Computed values

crystal, space group, case, method, remark, result
Ti3B2, P4/mbm, "neutral B vacancy (VB), 30-atom cell", r2SCAN meta-GGA, -, density of states within about 0.4 eV of the Fermi level 0.981 states/eV per atom
NbRhCu4, F-43m, -, GGA-PBEsol, -, density of states within about 0.4 eV of the Fermi level 0.404 states/eV per atom
(100)-oriented Sr2CuFeO3S surface, P4/nmm, 5.8 Å film, HSE06 hybrid DFT, doubtful: it includes the strain energy of another functional's geometry, surface energy 0.88 J/m²
Ba2TiRuO6, P4/mmm, "neutral O self-interstitial (O_i), 30-atom cell, from the pure elements", HSE06 hybrid DFT, doubtful: it includes the strain energy of another functional's geometry, formation energy 1.86 eV